Q: What does PET-MAD-S 1.6 (machine-learned potential) give for Na2CdSiSe4 (space group I-4)?
A: The formation energy per atom is -0.93 eV per atom.

Q: What does DFT-PBEsol give for Cu2InSn (space group Pmmn, orthorhombic)?
A: The formation energy per atom is -0.02 eV per atom.

Q: What does MACE-MPA-0 (machine-learned potential) give for RuIr2Co (space group P4/mmm, tetragonal)?
A: The formation energy per atom is 0.01 eV per atom.

Task: estimate the DFT-r2SCAN result for Ta5S8 (space group C2/m, monoclinic).
Answer: formation energy per atom -1.14 eV per atom

Task: estimate the DFT-r2SCAN result for Pt4Ag5 (space group I4/mmm, tetragonal).
Answer: formation energy per atom 0.00 eV per atom

Q: What does MACE-MPA-0 (machine-learned potential) give for Sr4O3 (space group P-43m, cubic)?
A: The formation energy per atom is -2.28 eV per atom.

Task: estimate the SevenNet-0 (machine-learned potential) result for BaSrSnO4 (space group Cmcm, orthorhombic).
Answer: formation energy per atom -2.39 eV per atom

Task: estimate the DFT-PBEsol result for YTiPt (space group P-62m, hexagonal).
Answer: formation energy per atom -0.79 eV per atom

Q: What does PET-OMat-S (machine-learned potential) give for Be3N2 (space group P63/mmc, hexagonal)?
A: The formation energy per atom is -1.10 eV per atom.
Experimentally, Be3N2 (P63/mmc) has a formation enthalpy of -571.1 kJ/mol (hexagonal, 298.15 K).

Q: What does r2SCAN+SOC give for Y2HfN3 (space group P-3m1, trigonal) (remark: doubtful: it includes the strain energy of another functional's geometry)?
A: The formation energy per atom is -1.98 eV per atom.

Q: What does SCAN give for CsSnSe3 (space group P-1, triclinic) (remark: doubtful: it includes the strain energy of another functional's geometry)?
A: The formation energy per atom is -0.77 eV per atom.

Task: estimate the r2SCAN+D3(BJ) result for SrZnIn2Sn (space group I4mm, tetragonal).
Answer: formation energy per atom -0.41 eV per atom

Task: estimate the DFT-PBEsol result for HfVAu4 (space group P4/mmm).
Answer: formation energy per atom -0.30 eV per atom

Task: estimate the DFT-r2SCAN result for Ca2PtAu (space group P21/m, monoclinic).
Answer: formation energy per atom -0.93 eV per atom

Q: What does DFT-PBEsol give for Nb4Pt (space group Fmmm, orthorhombic)?
A: The formation energy per atom is -0.23 eV per atom.

Q: What does HSE06+D3(BJ) give for Ta2Mo3S5Se5 (space group Cm, monoclinic) (remark: doubtful: it includes the strain energy of another functional's geometry)?
A: The formation energy per atom is -0.96 eV per atom.